{"formula": "wurtzite gallium mononitride", "case": "Sn_Ga-Mn_Ga, charge 0, spin 5/2, about C1 symmetry, nucleus: Mn with 4 N at 2.05 to 2.09 Å, part of the defect and with the most spin", "xc": "DD-PBE0 on HSE06 geometries", "remark": "not checked against measurements", "quadrupole coupling eQVzz/h of ⁵⁵Mn [MHz]": 15.9}
{"formula": "reaction Rh(C2H4)2(acac)* → Rh(CH3C(O)CHC(CH2)O)(C2H4)2* + H* on Rh(211) precovered with 5.6 Al per nm²", "case": "1.78 nm² cell, acac: acetylacetonate", "xc": "RPBE//rev-vdW-DF2", "remark": "it binds differently on the clean surface", "energy of the transition state less that on the clean surface, both relative to the gas [eV]": 0.13}
{"formula": "polar-face SiO₂/4H-SiC structure with one Si atom near the interface replaced by Hf", "case": "2.5 Å into the amorphous SiO2 from interface 2, the C face, (000-1), of 4H-SiC against SiO2, at a site bonded to 1 C + 3 O", "xc": "HSE06", "remark": "one site in one model; includes a wider rearrangement of the stack; its rebonding leaves an atom further out short of a bond; this method missed its lab check", "transition level above valence band of amorphous SiO2 (-1/-2) [eV]": 4.79, "transition level below conduction band of amorphous SiO2 (-1/-2) [eV]": 2.68}
{"formula": "fluorinated wurtzite ZnO(10-10), with 11.9 F per nm²", "case": "Cl atom (in Cl3Si; bonded to Si; one of 3 alike) of reacted SiCl4 (split into Cl3Si (on O) and Cl (on Zn)), coverage 0.75 per nm²", "xc": "r2SCAN+rVV10", "remark": "the surface is metastable, as it has a lower form; other products may be lower", "bond length Cl-Si [Å]": 2.04, "height above the adsorbate-free surface's top heavy atom [Å]": 0.7}
{"formula": "reaction Co(tmeda)Cl2* + Si(CH3)3* → Co(tmeda)Cl* + SiCl(CH3)3* on Co(0001)", "case": "tmeda: tetramethylethylenediamine", "xc": "harmonic transition-state theory on r2SCAN+rVV10//rev-vdW-DF2", "remark": "the same calculation in rev-vdW-DF2 missed its lab check on barriers; a bond is so stretched that an adsorbate may be little more than its pieces; the barrier may be far too high, as the path may not begin at the reactant's lowest pose; the path may not begin at the reactant's pose; only an estimate, as no saddle converged", "log10 of the forward rate constant in s⁻¹ (200 °C, per site at unit coverages)": -11.6, "log10 of the forward rate constant in s⁻¹ (300 °C, per site at unit coverages)": -7.2, "log10 of the forward rate constant in s⁻¹ (400 °C, per site at unit coverages)": -4.2}
{"formula": "otherwise unpassivated InSb(110) surface", "case": "reaction CH3* → CH3(g) (desorption of a radical) at a surface In atom, a neighbouring Sb bears nothing, 1.80 nm² cell", "xc": "r2SCAN+rVV10", "length of the In-C bond before it breaks [Å]": 2.17}
{"formula": "a 2-atom Mg cluster on W(110), with half a layer of O in threefold hollows (2×1)", "case": "lowest form found, including any reaction with the surface", "xc": "r2SCAN+rVV10", "remark": "this method missed its lab check; it reacts with the surface, and a lower structure may well be missing", "binding energy per atom against isolated adatoms (positive if bound) [eV]": 0.11, "energy per atom relative to the bulk metal [eV]": -0.35, "binding energy per atom against free atoms (positive if bound) [eV]": 2.17}
{"formula": "GaP (F-43m) with In on 3.12% of the Ga sites (7.7×10²⁰ cm⁻³)", "case": "periodic array of neutral dopants, at the undoped r2SCAN lattice", "xc": "r²SCAN", "remark": "not checked against measurements", "mean linear lattice strain if the cell were freed [%]": 0.263, "linear lattice strain per dopant density [Å³]": 3.41, "calculated change in the band gap from the dopants' lattice strain alone [eV]": 0.013}
{"formula": "isolated Co adatom on Ir(111) at an A step (square microfacet)", "xc": "transition-state theory on r2SCAN+rVV10", "remark": "this method missed its lab check on barriers", "rate per path of hopping along the step's foot (25 °C) [s⁻¹]": 0.18, "rate per path of hopping along the step's foot (100 °C) [s⁻¹]": 98, "rate per path of hopping along the step's foot (250 °C) [s⁻¹]": 130000, "rate per path of hopping along the step's foot (400 °C) [s⁻¹]": 7.1e+06}
{"formula": "amorphous InZnO_x (In/Zn = 2/1)", "case": "In atom (with a share of the trapped electrons; neighbours O at 2.10, 2.10 and 2.14 Å; nearest metal In at 2.84 Å; 1.42 Å from the defect) at an O vacancy (charge 0; the missing O was bonded to 4 In; nearest metals In at 1.4 Å, In at 2.0 Å, In at 2.4 Å, In at 2.8 Å and Zn at 3.7 Å)", "xc": "LAK on r2SCAN geometries", "remark": "such values missed their lab check, which had only other elements; a learned potential made the glass", "quadrupole coupling C_Q of ¹¹⁵In [MHz]": 211, "field-gradient asymmetry η": 0.26}
{"formula": "4H-carborundum", "case": "Oᵢ-Ga_Si, 4H polytype, charge 0, spin 1/2, on the quasi-cubic site of Si, about Cs symmetry", "xc": "r2SCAN on HSE06 geometries", "net spin on all the C atoms [electrons]": 0.84, "net spin on all the Ga atoms [electrons]": 0.01, "net spin on all the O atoms [electrons]": 0.10, "net spin on all the Si atoms [electrons]": 0.06}
{"formula": "BiSbTe₃", "sg": "P2/m, #10", "case": "Liᵢ defect, an ordered alloy", "xc": "r2SCAN+rVV10 with HSE06 band edges", "remark": "a lower state may be missing; this method missed its lab check", "highest stable charge [e]": 1, "lowest stable charge [e]": 0.00}
{"formula": "CdF₂(111)", "case": "reaction Cd* + 2 F* + HNMe2(g) → Cd vacancy + CdF(NMe2)(g) + HF(g) at a top Cd atom (originally bonded to 7 F), 1.50 nm² cell", "xc": "RPBE//r2SCAN+rVV10", "remark": "r2SCAN+rVV10 missed its lab check on which materials etch", "overall reaction energy per atom removed [eV]": 3.05}
{"formula": "2H-MoTe2", "sg": "P63/mmc", "case": "Ge on Mo's site", "xc": "DD-RSH-CAM", "highest stable charge [e]": 1}
{"formula": "amorphous GaZnO_x (Ga/Zn = 2/1)", "case": "Ga atom (with a share of the trapped electrons; neighbours O at 1.87, 1.95 and 2.01 Å; nearest metal Zn at 2.49 Å; 1.68 Å from the defect) at an O vacancy (charge 0; the missing O was bonded to 2 Ga and 1 Zn; nearest metals Zn at 1.6 Å, Ga at 1.7 Å, Ga at 2.4 Å, Ga at 3.1 Å and Ga at 3.2 Å)", "xc": "LAK on r2SCAN geometries", "remark": "such values missed their lab check; a learned potential made the glass", "quadrupole coupling C_Q of ⁷¹Ga [MHz]": -31.7, "field-gradient asymmetry η": 0.53}
{"formula": "zinc-blende Si₀.₅Ge₀.₅", "case": "Hᵢ-Ga_Si, an ordered alloy, charge -1, spin 1/2, about Cs symmetry, nucleus: Ga with 4 Ge at 2.40 to 2.41 Å, part of the defect, 4.36 Å from the atom with the most spin", "xc": "HSE06", "remark": "this charge is never the stable one; probably depends on the cell's size", "net spin on the atom (in its Voronoi cell) [electrons]": 0.005, "net p spin on the atom (in its PAW sphere) [electrons]": -0.002, "net d spin on the atom (in its PAW sphere) [electrons]": 0.003}
{"formula": "(110) surface of molybdenum, initially bare, with 7.2 sulfur atoms added per square nanometer", "case": "recoil ejection of S from the surface, kick along the outward normal to the S atom, which has 4 S-Mo bonds to the surface and lies 0.01 Å below the highest atom, 0.84 nm² cell at 0 K, one trajectory after a recoil of 6.345 eV", "xc": "r2SCAN molecular dynamics", "gain in potential energy (at 8.87 fs) [eV]": 1.33, "gain in potential energy (at 19.83 fs) [eV]": 3.38, "gain in potential energy (at 35.2 fs) [eV]": 4.84, "gain in potential energy (at 53.36 fs) [eV]": 5.39, "gain in potential energy (at 83.08 fs) [eV]": 5.84}
{"formula": "initially bare Al(111), then modified (added Br: 4.8 per nm²)", "case": "recoil ejection of AlBr2 from the surface, kick along the outward normal to the group AlBr2 as a whole, which has 1 Al-Al and 1 Al-Br bonds to the surface and whose Al lies 0.98 Å below the highest atom, 0.83 nm² cell at 0 K", "xc": "r2SCAN+rVV10 on r2SCAN geometries", "remark": "the same calculation in r2SCAN missed its lab check on differences between elements' cohesive energies", "frozen-atom removal energy (to take neutral AlBr2 far away with every atom frozen) [eV]": 2.85}
{"formula": "Au", "sg": "Fm-3m", "case": "C migration by the interstitial mechanism, path: the lowest for long-range travel", "xc": "GGA-PBEsol", "remark": "this method missed its lab check", "migration volume (positive if pressure raises the barrier) [Å³]": -0.6, "slope of the migration barrier with tensile biaxial strain in the (111) plane (minimum over orientations) [meV/%]": -84, "slope of the migration barrier with tensile biaxial strain in the (111) plane (maximum over orientations) [meV/%]": 33, "slope of the migration barrier with tensile strain under uniaxial stress along [100] [meV/%]": 0}
{"formula": "monoclinic ZrO2", "sg": "P21/c", "case": "Os on Zr's site, charge +3, spin 1/2, about C1 symmetry, nucleus: O with 1 Os at 1.96 Å and 2 Zr at 2.16 to 2.17 Å, 1.96 Å from the atom with the most spin", "xc": "HSE06", "principal ¹⁷O hyperfine value (smallest in size) [MHz]": 1.95, "principal ¹⁷O hyperfine value (middle in size) [MHz]": 6.81, "principal ¹⁷O hyperfine value (largest in size) [MHz]": -12.8, "core-polarization part of the isotropic ¹⁷O hyperfine coupling [MHz]": 1.64}
{"formula": "α-cristobalite SiO2(101) with 4.9 single silanols per nm², then modified (OH replaced by Cl: 1.2 per nm²)", "case": "recoil ejection of Si from the surface, kick along the outward normal to the Si atom, which has 4 Si-O bonds to the surface and lies 2.77 Å below the highest atom, 1.63 nm² cell at 0 K, one trajectory after a recoil of 30.48 eV", "xc": "r2SCAN molecular dynamics", "kinetic energy of the Si along the normal (at 35.39 fs) [eV]": 5.89, "kinetic energy of the Si along the normal (at 42.57 fs) [eV]": 4.58, "kinetic energy of the Si along the normal (at 53.07 fs) [eV]": 3.44, "kinetic energy of the Si along the normal (at 63.57 fs) [eV]": 2.79, "kinetic energy of the Si along the normal (at 75.57 fs) [eV]": 2.48}
{"formula": "C-substituted GaP (F-43m, Ga-site dopant fraction 6.25%, dopant concentration 1.5×10²¹ cm⁻³)", "case": "periodic array of neutral dopants, at the undoped r2SCAN lattice, no spin-orbit coupling", "xc": "r²SCAN", "remark": "not checked against measurements", "energy of the conduction valley at L relative to the band edge (undoped host) [eV]": 0.186, "energy of the conduction valley at Γ relative to the band edge (undoped host) [eV]": 0.485}
{"formula": "the gas-phase silylation Ni(Me-amd)2 + Si2H6 → Ni(Me-amd)(SiH3) + SiH3N(C(CH3)(NCH3))(CH3)", "case": "Me-amd: N,N'-dimethylacetamidinate", "xc": "ωB97M-V//ωB97X-D3(BJ)", "remark": "not checked against measurements; spin-contaminated; a far lower saddle may exist", "transition-state enthalpy at 298 K (relative to the separated reactants, singlet path, step 2 of 2) [kJ/mol]": 22.8}
{"formula": "InMe3 adsorbed on Ge(111), with one Cl on each top Ge atom", "case": "coverage 0.80 per nm², intact", "xc": "RPBE-D3//r2SCAN+rVV10", "remark": "not checked against measurements", "adsorption energy (negative if bound) [eV]": -0.41}
{"formula": "Pd₂Si (dipalladium silicide)", "sg": "P6̄2m, #189", "case": "rhenium interstitial migration", "xc": "PBEsol on r2SCAN geometries", "magnetic moment of Re (at the transition state) [μB]": 0}
{"formula": "vacant O site near the interface of orthorhombic-phase HfO₂(100) on amorphous SiO₂", "case": "0.4 Å into the orthorhombic HfO2 from interface 2, at a site bonded to 2 Hf", "xc": "HSE06", "remark": "one site in one model; this method missed its lab check; includes rebonding", "mass-weighted displacement ΔQ between the charge states (+2/0) [amu^½ Å]": 17.3}
{"formula": "one F atom replacing one O atom in a-InGaZnO₄ cooled at a rate of 270 K ps⁻¹", "case": "at an O site originally bonded to Ga at 1.87 Å, Zn at 2.03 Å, Zn at 2.05 Å, In at 2.26 Å", "xc": "HSE06 (relaxed in HSE06)", "remark": "a learned potential made the glass; not checked against measurements; one site in one model; may include the glass's own relaxation; includes a lasting rearrangement of the glass", "Fermi level, counted upwards from the conduction band minimum, at which the ion takes two electrons and parts into a neutral O vacancy and a distant ion (charge +1) [eV]": 0.58}
{"formula": "bilayer of H-WSeTe (Se-W-Te from the bottom) midway between AbA BaB and AbA CbC stacking", "case": "sites lettered from the bottom, anions in capitals", "xc": "rev-vdW-DF2", "remark": "not checked against measurements; sensitive to the choice of valence shells", "energy relative to AbA BaB stacking [meV per unit cell]": 33.37, "interlayer spacing between the facing atomic planes [Å]": 3.464}
{"formula": "P63mc phase of ZnO incorporating 1.2×10²¹ As atoms per cm³ in place of 2.78% of its Zn atoms", "case": "periodic array of neutral dopants, at the undoped r2SCAN lattice, site symmetry m, no spin-orbit coupling", "xc": "r²SCAN", "remark": "the same calculation in HSE06 missed its lab check; another form is close in energy, and other methods may prefer it", "calculated change in the band gap on doping (between the host-like band edges) [eV]": 0.277}
{"formula": "θ-TaN(0001), with a full layer of NH in the places of the next N", "case": "surface N atom (bonded to 3 Ta, and to Hf of the adsorbate; level with the adsorbate-free surface's top heavy atom) beside the adsorbed product of the step N-H* + Hf(NMe2)4 → N-Hf(NMe2)3* + HNMe2, coverage 1.12 per nm²", "xc": "RPBE ΔSCF on r2SCAN+rVV10 geometries", "remark": "its lab check passed, but had no case like this; an idealized termination; the program warned about the relaxation's electronic state; the slab is probably too thin, so it may be 0.4 eV off; the product may have lower forms", "core-level N 1s binding energy (from the Fermi level, calibrated to one measured line) [eV]": 395.66, "core-level N 1s binding-energy shift (relative to the substrate's own line) [eV]": -2.37}
{"formula": "amorphous 1:1:4 indium-gallium-zinc oxide", "case": "In atom (bonded to 5 O; to 6 O without the defect; 2.44 Å from the defect) at an O vacancy (charge +2; the missing O was bonded to 1 In and 3 Zn; nearest metals Zn at 1.8 Å, Zn at 2.0 Å, Zn at 2.2 Å, In at 2.4 Å and Ga at 3.5 Å)", "xc": "HSE06 on r2SCAN geometries", "remark": "such values missed their lab check, which had only other elements; a learned potential made the glass", "quadrupole coupling C_Q of ¹¹⁵In [MHz]": -261}
{"formula": "amorphous 2:1:3 indium-gallium-zinc oxide", "case": "In atom (bonded to 6 O; 3.71 Å from the defect) at an O vacancy holding two H (charge 0; as two H on metals; the missing O was bonded to 2 In and 2 Zn; nearest metals In at 2.2 Å, In at 2.2 Å, Zn at 2.4 Å, Zn at 3.1 Å and Zn at 3.1 Å)", "xc": "r²SCAN", "remark": "such values missed their lab check, which had only other elements; a learned potential made the glass; the sign means little, as η is near 1", "quadrupole coupling C_Q of ¹¹⁵In [MHz]": -228, "field-gradient asymmetry η": 0.90}